Simulation summary

crystal & case & theory & average adsorption energy per adsorbate at a coverage of 0.9 nm⁻² (negative if bound) [eV] & average adsorption energy per adsorbate at a coverage of 3.4 nm⁻² (negative if bound) [eV] & average adsorption energy per adsorbate at a coverage of 5.2 nm⁻² (negative if bound) [eV] & average adsorption energy per adsorbate at a coverage of 6.9 nm⁻² (negative if bound) [eV] & average adsorption energy per adsorbate at a coverage of 8.6 nm⁻² (negative if bound) [eV] & average adsorption energy per adsorbate at a coverage of 10.3 nm⁻² (negative if bound) [eV] \\
\hline
an adlayer of CH3 on Rh(100) & 1.16 nm² cell & r²SCAN+rVV10//rev-vdW-DF2 & -2.19 & -2.18 & -2.16 & -2.11 & -2.01 & -1.84 \\